Computed values

When the TiFe (211) surface [Pm-3m, cubic] (spin polarization neglected) is calculated with r²SCAN, the surface energy σ is 3.19 J m⁻².
We ran r²SCAN on the Ni2Ge2P (100) surface [P21/m, monoclinic] (spin polarization neglected) and found that its surface energy σ is 0.88 J m⁻².
We ran r²SCAN on the Ca3Ge2S2 (10-11) surface [R-3m, rhombohedral] and found that its surface energy σ is 0.78 J m⁻².
When the Sr2La2As3 (0001) surface [R-3m, rhombohedral] is calculated with r²SCAN+rVV10, the surface energy σ is 0.34 J m⁻².
We ran r²SCAN on the (101) surface of TaGa2 [I4/mmm] and found that its surface energy σ is 0.77 J m⁻².
When the (210) surface of CaCdHfS4 [P4122] is calculated with r²SCAN, the surface energy σ is 0.61 J m⁻².
We ran r²SCAN on the Tm2CuAl (212) surface [P4/mmm, tetragonal] and found that its surface energy σ is 1.39 J m⁻².
When the tetragonal TlInSe2 (110) surface is calculated with r²SCAN+rVV10, the surface energy σ is 0.31 J m⁻².